With r2SCAN+rVV10, we obtain for Nb6AlGa (Pm-3) a volume of 17.2 Å³/atom.

Calculations on the neutral gallium vacancy (V_Ga) in L12 LuGa3 (Ga-rich case, periodic cell with 32 atoms) with r2SCAN meta-GGA (remark: doubtful) yield an energy of formation of 0.96 eV.

Calculations on Se substituting for S in zinc-blende CdS (F-43m) (1 in 16) with PET-OMAD-S (machine-learned potential) yield a substitution energy E_sub of 0.16 eV.

With HSE06 hybrid DFT, we obtain for a (010) film of HfZrO4 (about 7 Å thick ({100} on the underlying tetragonal axes)) an E_vac − E_VBM of 6.86 eV.

Calculations on a 2D sheet of ordered Sn0.5Ge0.5S0.5Se0.5 (Pmc21) (1L nanosheet) with DFT-LDA (remark: doubtful) yield a conduction band minimum below the vacuum level of 3.92 eV.

Calculations on ordered Ge0.25Si0.75O2 (P2/m) with optB86b-vdW yield a formation energy of -2.60 eV atom⁻¹.

Calculations on the (10-11) facet of Mo2N (R-3m) (d_slab = 9.8 Å) with PET-OMat-S (machine-learned potential) yield a γ_surf of 2.09 J/m².

With r2SCAN meta-GGA, we obtain for the (11-20) facet of In2GaPAs2 (P3m1) (d_slab = 8.4 Å) (remark: doubtful: it includes the strain energy of another functional's geometry) a γ_surf of 0.55 J/m².